Crystal; Symmetry; Functional; DOS near EF (about ±0.2 eV) [states/eV per atom]; Spin polarization near the Fermi level [%]; Maximum local spin moment [μB]
FeCo3Ni3; Cm; DFT-HSE06; 0.312; -32.53; 3.239